Ga4Al2BP7 (R3m), neutral B-on-P antisite (site 1 of 7), 56-atom cell, from the pure elements / r2SCAN+D4 (remark: doubtful) / energy of formation: 2.73 eV
Ga3InN8Sc4 (P3m1), neutral scandium monovacancy (VSc) (site 4 of 4), 48-atom supercell, referenced to the pure elements / PBEsol / energy of formation: 9.91 eV
HfPtS4 (P-3m1), neutral S vacancy (next to 3 Hf), 24-atom cell, from the pure elements / rev-vdW-DF2 / energy of formation: 4.22 eV
Si4TaW (C2/m), neutral tantalum monovacancy (VTa), 36-atom supercell, referenced to the pure elements / HSE06 (remark: doubtful: it includes the strain energy of another functional's geometry) / energy of formation: 4.74 eV
AlCu3La2 (P63/mmc), neutral copper-on-aluminum antisite defect (CuAl), 36-atom supercell, referenced to the pure elements / r2SCAN+SOC (remark: doubtful: it includes the strain energy of another functional's geometry) / energy of formation: 1.01 eV
ordered WS0.25Te1.75 (Pm), neutral tungsten monovacancy (VW) (site 3 of 4), 24-atom supercell, referenced to the pure elements / optB88-vdW (remark: doubtful: it includes the strain energy of another functional's geometry) / energy of formation: 2.24 eV
La2AsTe (R-3m), neutral As vacancy, 28-atom cell, from the pure elements / r2SCAN+D3(BJ)-ATM / energy of formation: 4.66 eV
La2MgY (P4mm), neutral lanthanum monovacancy (VLa) (next to 8 La and 4 Mg), 32-atom supercell, referenced to the pure elements / r2SCAN+SOC (remark: doubtful: it includes the strain energy of another functional's geometry) / energy of formation: 1.43 eV